Q: What does LDA give for neutral antisite Se on the S sublattice (SeS) in Pt<sub>2</sub>SSe<sub>3</sub> in P3m1 (supercell of 24 atoms)?
A: The density of states within about 0.4 eV of the Fermi energy is 0.255 states/eV per atom.

Task: estimate the r²SCAN result for BaSrTa2O6 in P4/mmm.
Answer: density of states within about 0.4 eV of the Fermi energy 0.247 states/eV per atom

Task: estimate the r²SCAN result for CGeSi<sub>2</sub> in P3m1.
Answer: density of states within about 0.4 eV of the Fermi energy 0.122 states/eV per atom

Q: What does PW91+SOC give for B<sub>4</sub>MoW in P-6m2?
A: The density of states within about 0.4 eV of the Fermi energy is 0.280 states/eV per atom.

Q: What does PBEsol give for a substitutional Ni impurity at the Ru site (NiRu) in PRu<sub>2</sub> in Fm-3m (1 of 16 replaced)?
A: The density of states within about 0.4 eV of the Fermi energy is 1.062 states/eV per atom.

Task: estimate the r2SCAN+rVV10 result for Ag.
Answer: density of states within about 0.4 eV of the Fermi energy 0.279 states/eV per atom

Q: What does r²SCAN give for neutral antisite Ag on the Hf sublattice (AgHf) in AgHf<sub>2</sub>Sb<sub>3</sub> in P-4m2 (supercell of 24 atoms) (remark: doubtful: the average over energy may be far from the value at the Fermi level itself, and can even change the other way)?
A: The density of states within about 0.4 eV of the Fermi energy is 0.438 states/eV per atom.

Task: estimate the PBE result for a substitutional Ag impurity at the Cu site (AgCu) (site 1 of 4) in Cu<sub>3</sub>In<sub>2</sub>Li in P-3m1 (5.56% Ag doping).
Answer: density of states within about 0.4 eV of the Fermi energy 0.389 states/eV per atom

Task: estimate the PBE+D3(BJ) result for MoS<sub>2</sub>Te<sub>2</sub>Ti in P-6m2.
Answer: density of states within about 0.4 eV of the Fermi energy 0.608 states/eV per atom, spin polarization near E<sub>F</sub> 10.96 %, isotropic shear modulus μ (Hill approximation) 25.77 GPa, polycrystalline Young's modulus (Hill) 66.73 GPa, elastic constant C<sub>11</sub> 120.3 GPa and elastic constant C<sub>12</sub> 49.53 GPa

Task: estimate the PBE result for a neutral H interstitial in Al3N2P in P3m1 (24-atom cell) (remark: doubtful).
Answer: density of states within about 0.4 eV of the Fermi energy 0.069 states/eV per atom

Task: estimate the PBE+D3(BJ) result for NbMo3S7Se in P3m1.
Answer: density of states within about 0.4 eV of the Fermi energy 0.196 states/eV per atom

Q: What does GFN1-xTB (tight binding) give for a neutral S-on-Mo antisite (site 1 of 2) in NbWMo2S8 in Pmm2 (24-atom cell)?
A: The density of states within about 0.4 eV of the Fermi energy is 0.438 states/eV per atom.

Q: What does PBEsol give for Ru11Rh in Amm2?
A: The density of states within about 0.4 eV of the Fermi energy is 0.803 states/eV per atom.

Q: What does PBE give for Mn2CoCuAl4 in Pmmm?
A: The density of states within about 0.4 eV of the Fermi energy is 0.505 states/eV per atom, the spin polarization near E<sub>F</sub> is -22.56 % and the largest atomic spin magnetic moment is 2.102 Bohr magnetons.

Q: What does LDA give for Cd4Se3S in Pm-3m?
A: The density of states within about 0.4 eV of the Fermi energy is 0.170 states/eV per atom.

Task: estimate the WC result for a substitutional B impurity at the N site (BN) (site 3 of 4) in MoN<sub>2</sub>W in P3m1 (25% B doping).
Answer: density of states within about 0.4 eV of the Fermi energy 0.335 states/eV per atom